First-principles data

Crystal & Space group & Method & Bulk over shear modulus & Longitudinal sound speed [km/s] & Transverse sound speed [km/s] & Mean sound speed [km/s] & Debye temperature [K] & Minimum lattice thermal conductivity [W/(m K)] \\
\hline
Cu1 Ge1 Ir1 S4 & Imma & r2SCAN & 1.77 & 5.51 & 3.13 & 3.48 & 400 & 0.98 \\